[r²SCAN+rVV10] C26H20N4O18Tb2(10-1) (space group P-1), H (out of CH) termination above 2 H (out of CH2O), O, a half layer of C2H2O2, CO (out of CH2O), C (out of CH) and C2H, from the bulk band edges (remark: 4f levels left out): IP = 6.87 eV
[DFT-r2SCAN] LaZn2AlGe(100) (space group P4/nmm), LaZn2AlGe termination above LaZn2AlGe: work function = 3.95 eV
[DFT-r2SCAN] AgCuAl2Se4(001) (space group I-42m), Ag (out of AgCu) termination above 2 Se, from the bulk band edges: EA = 3.47 eV
[DFT-r2SCAN] Bi2MoO6 (space group Pca21): shortest Mo–O distance = 1.76 angstrom, shortest Bi–O distance = 2.18 angstrom
[r²SCAN+rVV10 with HSE06 band edges] Ag2CdSnSe2S2 (space group Fmm2), Cd vacancy: (-1/0) charge transition level above the VBM = 0.25 eV, (-1/0) charge transition level below the CBM = 0.65 eV, (-2/-1) charge transition level above the VBM = 0.30 eV, (-2/-1) charge transition level below the CBM = 0.61 eV
[DFT-r2SCAN] Ta3Te4 (space group C2/m): Fermi-level DOS including spin-orbit effects = 0.47 per eV per atom
[r²SCAN+rVV10 with HSE06 band edges] Ba2InSbSe5 (space group Cmc21), N on Se's site, site 4a at 0 0.28 0.03, in the growth that favours it most (remark: further charges may be stable; By its imaginary polar vibration the perfect crystal would distort at 0 K, and these numbers are for the undistorted form): defect formation energy E^f for a mid-gap Fermi level = 2.80 eV
[r²SCAN with HSE06 band edges] Ca3Ge2As4 (space group P21/c), C on As's site, site 4e at 0.03 0.69 0.22, in the growth that favours it most: defect formation energy at the valence band maximum (q = 0) = 2.94 eV, defect formation energy at the valence band maximum (q = -1) = 2.96 eV
[DFT-r2SCAN] Ca2GeO4 (space group Pnma), (110) surface, ending in GeO over 2 O and O, from the bulk band edges: IP = 6.67 eV
[DFT-HSE06] molybdenum difluoride dioxide (MoO2F2) (space group Cmcm): calculated single-layer band gap = 4.30 eV
[r²SCAN+rVV10] titanium(IV) sulfide (TiS2) (space group R-3m), (0001) slab, S termination above Ti: perpendicular relaxation of the outermost sulfur atoms away from the slab's central plane = 0.02 angstrom
[DFT-r2SCAN] olivine-type CaYGaO4(301), O termination above O and Ga: perpendicular relaxation of the outermost oxygen atoms away from the slab's central plane = -0.14 angstrom
[r²SCAN with HSE06 band edges] YBiO3 (space group Pnma), O_i (remark: further charges may be stable): (-2/0) charge transition level above the VBM = 0.86 eV, (-2/0) charge transition level below the CBM = 3.08 eV
[DFT-r2SCAN] Bi4Ti3O12 (space group Pc), (010) surface, ending in O over 3 O: perpendicular relaxation of the outermost oxygen atoms away from the slab's central plane = 0.02 angstrom
[DFT-r2SCAN] monoclinic zirconium dioxide, (C_O–Al_Zr) defect complex (remark: the host may rearrange around Al_Zr–C_O(+5); Al_Zr–C_O(+5) may not be converged): (+3/+5) charge transition level above the VBM = 1.43 eV
[r²SCAN with HSE06 band edges] SrAgP (space group P63/mmc), interstitial Ag (remark: further charges may be stable): (-1/+1) charge transition level above the VBM = 0.30 eV, (-1/+1) charge transition level below the CBM = 0.59 eV
[DFT-r2SCAN] ScTiN2 (space group R-3m), (10-11) surface, ending in half a plane of Sc over N: γ_surf = 2.53 J/m²
[DFT-HSE06] tetragonal lanthanum vanadate, Cr_V: (0/+1) charge transition level above the VBM = 2.49 eV, (0/+1) charge transition level below the CBM = 2.10 eV, (-1/0) charge transition level above the VBM = 3.07 eV, (-1/0) charge transition level below the CBM = 1.52 eV
[r²SCAN+rVV10] Rb3Au3Sb2(01-12) (space group R-3m), a half layer of RbAu termination above Rb: calculated electronic band gap of the surface = 0.00 eV
[r²SCAN with HSE06 band edges] Hf2N2Se (space group P63/mmc), As_Se: (0/+1) charge transition level above the VBM = 0.01 eV, (0/+1) charge transition level below the CBM = 1.46 eV, (-1/0) charge transition level above the VBM = 0.45 eV, (-1/0) charge transition level below the CBM = 1.02 eV
[DFT-HSE06] Al5C3N(10-10) (space group P63mc), Al3CN termination above Al4C4, from the bulk band edges: IP = 4.49 eV
[DD-RSH-CAM] Ra2SrSe3 (space group P-3m1), H_i: (-1/+1) charge transition level above the VBM = 2.17 eV, (-1/+1) charge transition level below the CBM = 1.43 eV
[DFT-r2SCAN] hafnium orthosilicate (HfSiO4) (space group I41/amd), (H_i–Si_Hf) defect complex (remark: some electrons of Si_Hf–H_i(-3) may be the host's own): metastable (-3/-2) charge transition level above the VBM = 5.53 eV
[r²SCAN+rVV10 with HSE06 band edges] Mg2Ga2SeS4 (space group P-3m1), S on Se's site, in the growth that favours it most (remark: Its formation energy is below zero at every Fermi level, so either the crystal takes up this defect in bulk, or a competing phase that would limit it isn't listed): defect formation energy at the valence band maximum (q = +1) = 0.05 eV, defect formation energy at the valence band maximum (q = 0) = -0.27 eV
[r²SCAN+rVV10] VO(S2O7)(SO4) (space group P-1), (010) slab, O termination above O and O, from the bulk band edges: IP = 8.80 eV
[DFT-HSE06] LiMg2RuH7 (space group P63/mmc), Ru on Mg's site (remark: further charges may be stable): (-4/-3) charge transition level above the VBM = 4.42 eV, (-4/-3) charge transition level below the CBM = 0.12 eV
[r²SCAN with HSE06 band edges] BiSb3O9 (space group P21/m), Sn on Bi's site: emission FWHM at 300 K for hole capture in charge state -1 = 0.55 eV
[DFT-HSE06] Ag3PO4 (space group C2/c), (10-1) surface, ending in half a plane of Ag over O, from the bulk band edges: IP = 5.79 eV
[DFT-HSE06] alpha-aluminum oxide (space group R-3c), (Zr_Al–N_O) defect complex: metastable (+2/+3) charge transition level above the VBM = 0.44 eV, metastable (+2/+3) charge transition level below the CBM = 7.67 eV
[DFT-r2SCAN] Ba3Sn2(102) (space group P43212), Ba termination above Ba and 2 Ba, from the bulk band edges: EA = 1.61 eV
[DFT-r2SCAN] zinc(II) selenide (ZnSe), diffusion of Zn-site Al via Zn vacancies, charge state -1: ΔE_m for 3D migration = 1.54 eV, highest TS energy among impurity hops = 1.54 eV
[DFT-r2SCAN] Sm2OS2(10-2) (space group P21/c), S termination above Sm: perpendicular relaxation of the outermost sulfur atoms away from the slab's central plane = -0.13 angstrom